DFT results

transition-state theory on HSE06-D3(BJ)//r2SCAN+rVV10 run on a-HfO2 slab with 6.7 surface OH per nm², GaCl3 adsorbed on a full inhibitor layer of (dimethylamino)trimethylsilane (bound by SiMe3(NMe2) + H* → SiC3H9* + C2H7N; 2.5 per nm²), less one molecule per cell,, A = 1.19 nm² per cell (remark: not checked against measurements; one patch of a glass that a learned potential made; with estimated vibrations) finished: Arrhenius activation energy of molecular desorption (250 °C) = 2.08 eV, log10 of the rate constant of molecular desorption in s⁻¹ (150 °C) = -6.6, log10 of the rate constant of molecular desorption in s⁻¹ (250 °C) = -1.9, log10 of the rate constant of molecular desorption in s⁻¹ (350 °C) = 1.3
r2SCAN+rVV10 run on TiN(111), with a full layer of O in the places of the next N, and H on one O in three, carrying the product of O-H* + Mo(MeCp)(CO)2(NO) → O-Mo(CO)2(NO)* + MeCpH, H2 adsorbed, A = 0.93 nm² per cell (remark: not checked against measurements) finished: molecular adsorption energy (negative if bound) = -0.11 eV
transition-state theory on optB88-vdW//r2SCAN+rVV10 run on a-Al2O3 slab with 7.2 surface OH per nm², reaction O-H* + Ru(acac)2(CO)2 → O-Ru(acac)(CO)2* + Hacac (Ru(acac)2(CO)2 = bis(acetylacetonato)dicarbonylruthenium), 2.22 nm² periodic slab, gas held at 10 Pa (remark: r2SCAN+rVV10 missed its lab check on sticking probabilities; one patch of a glass that a learned potential made; the slab has a lower form) finished: log10 of the net rate per site in s⁻¹, ignoring competing reactions (150 °C) = -8.8, log10 of the net rate per site in s⁻¹, ignoring competing reactions (250 °C) = -5.4, log10 of the net rate per site in s⁻¹, ignoring competing reactions (350 °C) = -4.5, log10 of the net rate per site in s⁻¹, ignoring competing reactions (450 °C) = -4.1
r2SCAN+rVV10 run on (110)-oriented W with a (2×1) superstructure of O in threefold hollows (one O per two surface W atoms), reaction Ru(tmm)(CO)3 → Ru(tmm)(CO)2* + CO* (Ru(tmm)(CO)3 = tricarbonyl(trimethylenemethane)ruthenium) at a full inhibitor layer of (dimethylamino)trimethylsilane (bound by SiMe3(NMe2) → SiC3H9* + C2H6N*; 1.2 per nm²), less one molecule per cell,, A = 1.70 nm² per cell (remark: not checked against measurements; from a constrained structure, not a true saddle; other bonds change too; the top may be a constrained point on the way into the layer) finished: transition-state energy (relative to the separated reactants) = -0.41 eV, shift of the transition-state energy by the inhibitor (inhibited less uninhibited surface, each at its best site) = 0.50 eV
rev-vdW-DF2//r2SCAN+rVV10 run on clean Ru(0001) surface, tetrakis(dimethylamido)hafnium adsorbed on a full inhibitor layer of pentanenitrile (bound by BuCN → C5H8N* + ½ H2; 2.5 per nm²), less one molecule per cell,, A = 1.57 nm² per cell (remark: not checked against measurements) finished: molecular adsorption energy (negative if bound) = -1.60 eV
transition-state theory on r2SCAN+rVV10 run on clean Cu(111) surface, reaction Ru(EtCp)2 → Ru(EtCp)* + EtCp* (Ru(EtCp)2 = bis(ethylcyclopentadienyl)ruthenium) at a full inhibitor layer of p-toluidine (bound by toluidine → C7H8N* + ½ H2; 4.0 per nm²), 1.48 nm² periodic slab, gas held at 10 Pa (remark: not checked against measurements; a surface atom is drawn up, over an unknown barrier; from a constrained structure, not a true saddle; the final products' energy is unknown; the inhibitors move aside, over an unknown barrier; with estimated vibrations) finished: log10 of the net rate per site in s⁻¹, ignoring competing reactions (150 °C) = -44.2, log10 of the net rate per site in s⁻¹, ignoring competing reactions (250 °C) = -35.8, log10 of the net rate per site in s⁻¹, ignoring competing reactions (350 °C) = -30.1
optB88-vdW//r2SCAN+rVV10 run on OH-terminated a-MoO3 (4.1 OH/nm²) as a model for molybdenum native oxide, MoCl5 adsorbed on a full inhibitor layer of acetic acid (bound by AcOH + OH* → C2H3O2* + H2O; 4.1 per nm²), A = 1.46 nm² per cell (remark: not checked against measurements; a structure isn't fully relaxed; one patch of a glass that a learned potential made; the reference layer relaxed to a lower form) finished: molecular adsorption energy (negative if bound) = -1.20 eV
transition-state theory on r2SCAN+rVV10 run on amorphous TiO2 surface with 4.1 OH per nm², after ligand-exchange chemisorption O-H* + Ru(dmpd)2 → O-Ru(dmpd)* + Hdmpd, reaction Ru(dmpd)* + H2 → RuH* + Hdmpd, 1.46 nm² periodic slab, gas held at 10 Pa (remark: not checked against measurements; one patch of a glass that a learned potential made; the precursor's own reaction is doubtful; the product can fall back, so it assumes a further step that takes 1 s; with estimated vibrations) finished: log10 of the net rate per site in s⁻¹, ignoring competing reactions (150 °C) = -7.6, log10 of the net rate per site in s⁻¹, ignoring competing reactions (250 °C) = -8.4, log10 of the net rate per site in s⁻¹, ignoring competing reactions (350 °C) = -8.9, log10 of the net rate per site in s⁻¹, ignoring competing reactions (450 °C) = -9.3
rev-vdW-DF2//r2SCAN+rVV10 run on hydroxylated hexagonal La2O3(0001), with 10.0 OH per nm², reaction [C6H5N]H* + Hf(NMe2)4 → [C6H5N]Hf(NMe2)3* + HNMe2 (Hf(NMe2)4 = tetrakis(dimethylamido)hafnium) at a full inhibitor layer of aniline (bound by aniline + OH* → C6H6N* + H2O; 3.3 per nm²), 1.20 nm² cell (remark: not checked against measurements; a higher saddle may lie on the way; an unconfirmed saddle; other bonds change too; the slab has a lower form; the surface has many forms, and lower ones may exist; the true top may be higher) finished: transition-state energy (relative to the separated reactants) = 1.02 eV, activation barrier (from the adsorbed state) = 1.69 eV
HSE06-D3(BJ)//r2SCAN+rVV10 with a ωB97M-V cluster correction run on Ge(100)-(2×1), with one H on each dimer atom, reaction Ge-H* + MoCl5 → Ge-Cl* + MoHCl4, 1.28 nm² cell (remark: r2SCAN+rVV10 missed its lab check on barriers; a lower path may exist) finished: transition-state energy (relative to the separated reactants) = -0.43 eV
transition-state theory on ωB97M-V//r2SCAN+rVV10 run on Si(110):H with one Si–H bond per top-layer atom, tricarbonyl(trimethylenemethane)ruthenium adsorbed, 1.25 nm² periodic slab, gas held at 10 Pa (remark: not checked against measurements) finished: log10 of the equilibrium fractional coverage by the intact molecule, ignoring reactions (250 °C) = -9.4
transition-state theory on optB88-vdW//r2SCAN+rVV10 run on distorted cubic TaN(100), bare, reaction Hf(NMe2)4 → Hf(NMe2)3* + NMe2* (Hf(NMe2)4 = tetrakis(dimethylamido)hafnium) at a full inhibitor layer of (dimethylamino)trimethylsilane (bound by SiMe3(NMe2) → SiC5H14N* + ½ H2; 1.9 per nm²), 1.54 nm² periodic slab, gas held at 10 Pa (remark: not checked against measurements; from a constrained structure, not a true saddle; its electronic state is in doubt; the ideal slab's distortion is peculiar to this cell; the product can fall back, so it assumes a further step that takes 1 s; the top is only an upper limit; the top may be a constrained point on the way into the layer; the top of the way in, as none of the reaction's own was located; with estimated vibrations) finished: log10 of the net rate per site in s⁻¹, ignoring competing reactions (150 °C) = -14.3, log10 of the net rate per site in s⁻¹, ignoring competing reactions (250 °C) = -15.8, log10 of the net rate per site in s⁻¹, ignoring competing reactions (350 °C) = -16.8
transition-state theory on HSE06-D3(BJ)//r2SCAN+rVV10 run on a-SiO2 slab with 4.1 surface OH per nm², reaction O-H* + Ru(EtCp)(NC4H4) → O-Ru(EtCp)* + pyrrole (Ru(EtCp)(NC4H4) = (ethylcyclopentadienyl)(pyrrolyl)ruthenium) at a full inhibitor layer of (dimethylamino)trimethylsilane (bound by SiMe3(NMe2) + H* → SiC3H9* + C2H7N; 2.8 per nm²), less one molecule per cell,, 1.45 nm² periodic slab, gas held at 10 Pa (remark: not checked against measurements; one patch of a glass that a learned potential made; the slab has a lower form; with estimated vibrations) finished: Arrhenius activation energy of desorption of the gaseous product (250 °C) = 1.01 eV, log10 of the rate constant of desorption of the gaseous product in s⁻¹ (250 °C) = 8.0
optB88-vdW//r2SCAN+rVV10 run on clean Mo(110) surface, H2 adsorbed on a full inhibitor layer of trimethoxy(propyl)silane (bound by Si(nPr)(OMe)3 → SiC5H13O2* + CH2O* + ½ H2; 2.0 per nm²), A = 1.54 nm² per cell (remark: r2SCAN+rVV10 missed its lab check on layers' densities and losses) finished: molecular adsorption energy (negative if bound) = -0.07 eV
rev-vdW-DF2//r2SCAN+rVV10 run on native-oxide model for ruthenium consisting of a disordered RuO2 layer on Ru(0001) with 3.8 OH per square nanometre, reaction O-H* + RuCp2 → O-Ru(C5H5)* + CpH (RuCp2 = bis(cyclopentadienyl)ruthenium), A = 1.57 nm² per cell (remark: r2SCAN+rVV10 missed its lab check on barriers; its electronic state is in doubt; one patch of a glass that a learned potential made) finished: activation barrier (from the adsorbed state) = 1.54 eV, transition-state energy (relative to the separated reactants) = 0.64 eV
rev-vdW-DF2//r2SCAN+rVV10 run on clean TiSi2(001) with the C54 structure, reaction C4H9S* → C4H9* + S* at a full inhibitor layer of butanethiol (bound by BuSH → C4H9S* + H*; 5.1 per nm²), A = 1.57 nm² per cell (remark: r2SCAN+rVV10 missed its lab check on layers' densities and losses; the slab has a lower form) finished: activation barrier = 1.00 eV
transition-state theory on optB88-vdW//r2SCAN+rVV10 run on clean Pt(111) surface, reaction MoO2Cl2 → MoO2Cl* + Cl* at a full inhibitor layer of pyridine (bound by pyridine → C5H4N* + ½ H2; 4.2 per nm²), 1.67 nm² periodic slab, gas held at 10 Pa (remark: not checked against measurements; from a constrained structure, not a true saddle; the adsorbed precursor is ionized, so this holds only at about one per cell; the inhibitors move aside, over an unknown barrier; the product can fall back, so it assumes a further step that takes 1 s; the top may be a constrained point on the way into the layer; with estimated vibrations) finished: log10 of the net rate per site in s⁻¹, ignoring competing reactions (250 °C) = -8.7, log10 of the net rate per site in s⁻¹, ignoring competing reactions (400 °C) = -9.7, log10 of the net rate per site in s⁻¹, ignoring competing reactions (550 °C) = -10.3
optB88-vdW//r2SCAN+rVV10 run on amorphous Si3N4 with 4.3 NH2 and 4.3 NH per nm², carrying the product of N-H* + CoCp2 → N-Co(C5H5)* + CpH, reaction Co(C5H5)* + H2 → CoH* + CpH, 1.16 nm² cell (remark: not checked against measurements; its edge-sharing tetrahedra may be unusually reactive; one patch of a glass that a learned potential made; the precursor's own reaction is doubtful; the reference surface relaxed to a lower form; the slab has a lower form) finished: transition-state energy (relative to the separated reactants) = 0.40 eV, reaction energy (from the separated reactants to the adsorbed products) = 0.33 eV, reaction energy (from the separated reactants to the separated products) = 1.52 eV, reaction energy (from the separated reactants to the separated products, with the surface annealed) = 1.77 eV, desorption energy of the gaseous product = 1.18 eV
transition-state theory on HSE06-D3(BJ)//r2SCAN+rVV10 (no better than guessing on published processes) run on amorphous Si3N4 (4.3 NH2 and 4.3 NH per nm²) relative to amorphous SiO2 (4.1 OH per nm²), initial uptake of bis(2,4-dimethylpentadienyl)ruthenium with no inhibitor, precursor partial pressure 10 Pa (remark: r2SCAN+rVV10 missed its lab check on sticking probabilities; first steps on ideal surfaces, not a film's selectivity; one patch of a glass that a learned potential made; the limits are for a further step that takes 1 s or no time; the slab has a lower form; this approach missed its lab check on selectivity; uptake on Si3N4 may be too high; uptake on SiO2 is rough) finished: lower limit of log10 of the uptake rate on Si3N4 over that on SiO2 (150 °C) = -9.3, upper limit of log10 of the uptake rate on Si3N4 over that on SiO2 (150 °C) = -0.3
optB88-vdW//r2SCAN+rVV10 run on amorphous WO3 with 4.1 OH/nm² (model of the native oxide on W), reaction O-H* + Ru(EtCp)2 → O-Ru(EtCp)* + EtCpH (Ru(EtCp)2 = bis(ethylcyclopentadienyl)ruthenium) at a full inhibitor layer of 3-hexyne (bound by hexyne + H* → C6H11*; 2.7 per nm²), less one molecule per cell,, A = 1.46 nm² per cell (remark: not checked against measurements; one patch of a glass that a learned potential made) finished: reaction energy (from the separated reactants to the adsorbed products) = 0.65 eV
transition-state theory on optB88-vdW//r2SCAN+rVV10 run on clean NiSi(010) facet (space group No. 62 in the Pnma setting, shortest lattice vector b), reaction [C4H9S]* + Hf(NMe2)4 → NMe2* + [C4H9S]Hf(NMe2)3 (Hf(NMe2)4 = tetrakis(dimethylamido)hafnium) at a full inhibitor layer of butanethiol (bound by BuSH → C4H9S* + H*; 4.4 per nm²), less one molecule per cell,, 1.13 nm² periodic slab, gas held at 10 Pa (remark: not checked against measurements; crowded by its periodic images; from a constrained structure, not a true saddle; the reference layer relaxed to a lower form; the slab has a lower form; with estimated vibrations) finished: Arrhenius activation energy of the reaction from the adsorbed state (250 °C) = 2.22 eV, log10 of the rate constant of the reaction from the adsorbed state in s⁻¹ (250 °C) = -13.1
transition-state theory on r2SCAN+rVV10 run on hydroxylated monoclinic ZrO2(-111), with 4.5 bridging OH per nm², reaction O-H* + Zr(NMe2)4 → O-Zr(NMe2)3* + HNMe2 (Zr(NMe2)4 = tetrakis(dimethylamido)zirconium) at a full inhibitor layer of aniline (bound by aniline + OH* → C6H6N* + H2O; 2.3 per nm²), less one molecule per cell,, 1.33 nm² cell, gas at 10 Pa (remark: not checked against measurements; other bonds change too; with estimated vibrations) finished: Arrhenius activation energy of the reaction from the adsorbed state (250 °C) = 0.01 eV, log10 of the prefactor of the reaction from the adsorbed state in s⁻¹ (250 °C) = 13.1, log10 of the rate constant of the reaction from the adsorbed state in s⁻¹ (250 °C) = 12.9, log10 of the reverse rate constant in s⁻¹ (250 °C) = 12.4, log10 of the reaction probability per collision (250 °C) = 0.0